Calculated properties

rev-vdW-DF2 with HSE06 band edges predicts that a K interstitial in ordered ZnSe0.25S0.75 (P-43m, #215) (ordered alloy, elemental reference states for all atomic chemical potentials) (remark: a lower state may be missing; not checked against measurements) has a formation energy for E_F in the middle of the band gap of 1.77 eV and an energetically most favorable charge state, Fermi level halfway between VBM and CBM of 1 e. r²SCAN+rVV10 predicts that the reaction As4(g) → As4* (adsorption of a growth species) on clean GaAs(111)B-2×2 (1.66 nm² cell) (remark: not checked against measurements) has an adsorption energy E_ads (negative if bound) of -0.54 eV. r2SCAN predicts that a substitutional Ir impurity at the In site in ordered In0.25Al0.75P (P-43m, #215) (ordered alloy) (remark: this charge state isn't settled) has a Bader charge on Ir for defect charge state q = 0 of -0.13 e and a Bader charge on Ir for defect charge state q = -1 of -0.17 e. r2SCAN gives a Zn atom (bonded to 4 O and 1 H; to 4 O without the defect; 1.73 Å from the defect) at an O vacancy holding one H (charge -1; as H on metal; the missing O was bonded to 2 In and 2 Zn; nearest metals In at 1.6 Å, In at 2.0 Å, Zn at 2.1 Å, Zn at 3.2 Å and Zn at 3.5 Å) in a-InGaZnO (In:Ga:Zn = 5:1:3) (remark: such values missed their lab check; a learned potential made the glass; metals trap two of the electrons, and in HSE06 such forms are almost never as stable as charge +1) a nuclear quadrupole coupling constant C_Q of ⁶⁷Zn of 21.3 MHz and an asymmetry parameter η of the electric field gradient tensor of 0.37. ωB97X-D3(BJ) gives the gas-phase protolysis Mo((CH3)3CN)2(N(CH3)2)2 + CH3CH(CH3)OH → Mo(CH3CH(CH3)O)((CH3)3CN)2(N(CH3)2) + HN(CH3)2 a R_Mo–N (reacting bond in reactant 1) of 1.96 Å, a Mayer bond order of the reacting Mo-N bond in the first reactant of 0.81, a Hirshfeld charge q_Mo in reactant 1 of 0.76 e, a length of the reacting H–O bond in the second reactant of 0.96 Å and a Mayer bond order (MBO) of the reactive H–O bond in the second reactant of 0.98. LAK on r²SCAN geometries predicts that a Ga atom (bonded to 5 O; 2.12 Å from the defect) at an O vacancy (charge 0; the missing O was bonded to 1 Ga and 3 Zn; nearest metals Zn at 1.7 Å, Zn at 1.7 Å, Zn at 1.9 Å, Ga at 2.1 Å and Ga at 3.3 Å) in amorphous In-Ga-Zn oxide (In:Ga:Zn = 1:3:6) (remark: such values missed their lab check; a learned potential made the glass) has a ⁷¹Ga NMR quadrupolar coupling parameter C_Q of 17.7 MHz. PBEsol on HSE06 geometries predicts that a complex of a substitutional N impurity at the O site and a substitutional N impurity at the O site in hexagonal lanthanum sesquioxide (P-3m1, #164) (charge +1, spin 1/2, on the O site with 6 La at a mean 2.73 Å and the O site with 4 La at a mean 2.39 Å, about Cs symmetry, nucleus: La with 6 O at 2.35 to 2.78 Å and 1 N at 2.65 Å, 2.65 Å from the atom with the most spin) (remark: this charge is never the stable one; the isotropic part lacks core polarization) has a ¹³⁹La Fermi contact hyperfine coupling of 51.3 MHz and a ¹³⁹La dipolar hyperfine term A_dip (A∥ = A_iso + 2A_dip) of 13.9 MHz. r²SCAN+rVV10//rev-vdW-DF2 predicts that H2 adsorbed on Rh(111) precovered with 1.9 hfac per nm² (1.57 nm² cell, hfac: hexafluoroacetylacetonate) (remark: the same calculation in rev-vdW-DF2 missed its lab check on clean surfaces; the slab's lower magnetic state isn't used) has an adsorption energy E_ads (negative = bound) of -0.64 eV.